DFT results

formula	space group	functional	remark	heat of formation [eV/atom]	observed
Mo2ZrN3	P-3m1	PBE	-	-0.63	-
CuPt-ordered In2AsSb	-	PBE	-	-0.16	-
CdSiAsCl	P3m1	rev-vdW-DF2	-	-0.01	-
VPBr	P-6m2	PBE+D3(BJ)	-	-0.30	-
CdHgSeTe	Pmm2	PBE+D3(BJ)	-	-0.28	-
PbCdI4	P4/mmm	PET-MAD-S 1.6 (machine-learned potential)	-	-0.63	-
ZrTiGe2	Pmmn	PET-OMat-S (machine-learned potential)	-	-0.55	-
Ru2Co2Ni	R3m	r2SCAN	doubtful: it includes the strain energy of another functional's geometry	0.16	-
Pd2GeBi	Cm	PET-MAD-S 1.6 (machine-learned potential)	-	-0.18	-
Sb2S2Te	I4/mmm	PBEsol	-	-0.06	-
SbMnO3	P63/mmc	PBE	doubtful: it includes the strain energy of another functional's geometry	-1.25	-
Si3C2Ge	I-4m2	revPBE	doubtful: it includes the strain energy of another functional's geometry	0.19	-
NiCo2Si6	Immm	PBEsol	-	-0.57	-
Pb2SnTiO6	P4mm	LAK	-	-2.22	-
MnSeTe	P21/c	PBEsol	-	-0.21	-
BaSrTi2O6	Fm-3m	PBE	doubtful: it includes the strain energy of another functional's geometry	-3.10	-
Zr2PdNi	P4/mmm	PBEsol	-	-0.48	-
Co2GeSi	P21	vdW-DF-cx	doubtful: it includes the strain energy of another functional's geometry	-0.42	-
Zr2Ag	I4/mmm	AM05	-	-0.12	-
H2CdO2	P3m1	SevenNet-0+D3(BJ) (machine-learned potential)	-	-0.94	H2CdO2 (P-3m1): formation enthalpy -560.7 kJ/mol (298 K, precipitate)
HfTiCl8	P2	LDA	doubtful: it includes the strain energy of another functional's geometry	-1.90	-
CdMgSSe	P3m1	PET-OMAD-S (machine-learned potential)	-	-0.95	-
GeHf3O8	P3	PBEsol	-	-2.90	-
TaVN2	Imm2	PBEsol	-	-1.36	-
Al5PAs4	R3m	PET-OMat-S (machine-learned potential)	-	-0.51	-
MnFe2Pt2Pd7	Pmm2	PBEsol	doubtful: it includes the strain energy of another functional's geometry	-0.13	-
AgLiCuS2	I-4m2	PBEsol	-	-0.27	-
cubic SrVO3	Pm-3m	r2SCAN	doubtful: it includes the strain energy of another functional's geometry	-3.06	-
PtAu4	Im-3m	r2SCAN	-	0.37	-
Ag2InCrF7	Imma	PBE+U	-	-2.25	-
W3Pt2Si4	C2/m	PBEsol	-	-0.13	-
Zr2CrSi6	C222	r2SCAN+rVV10	doubtful: it includes the strain energy of another functional's geometry	-0.33	-